Computed values

| compound | symmetry | functional | equilibrium volume V_0 from ML force field relaxation only (no DFT relaxation) [Å³ per atom] | ΔE_f with both energy and relaxation from an ML potential instead of DFT [eV/atom] | MLP-predicted formation energy with respect to competing phases for a structure relaxed by the MLP only, without DFT [meV atom⁻¹] |
|---|---|---|---|---|---|
| K4ZnSeS2 | P-1, #2 | a learned potential, on a structure that the potential relaxed and DFT didn't | 28.81 | -1.216 | 58 |
| Nb3C2Se | P-6m2 | a learned potential, on a structure that the potential relaxed and DFT didn't | 13.03 | -0.691 | 127 |
| La4Ni5C3 | Cmmm, #65 | a learned potential, on a structure that the potential relaxed and DFT didn't | 17.48 | -0.231 | 90 |
| LiN | Cmce, #64 | a learned potential, on a structure that the potential relaxed and DFT didn't | 9.28 | -0.204 | 109 |
| La9BiP6S2 | R-3 | a learned potential, on a structure that the potential relaxed and DFT didn't | 27.51 | -1.863 | 29 |
| Ta3C2 | P3m1, #156 | a learned potential, on a structure that the potential relaxed and DFT didn't | 12.82 | -0.525 | 214 |
| Gd2TiNbO6N | Imma, #74 | a learned potential, on a structure that the potential relaxed and DFT didn't | 12.25 | -3.159 | 71 |
| Hf3Si | Cmcm, #63 | a learned potential, on a structure that the potential relaxed and DFT didn't | 19.97 | -0.501 | 79 |
| Li3Ga | Cmcm, #63 | a learned potential, on a structure that the potential relaxed and DFT didn't | 15.73 | -0.208 | 18 |
| Nb5NiGe3 | P63/mcm, #193 | a learned potential, on a structure that the potential relaxed and DFT didn't | 15.77 | -0.464 | 72 |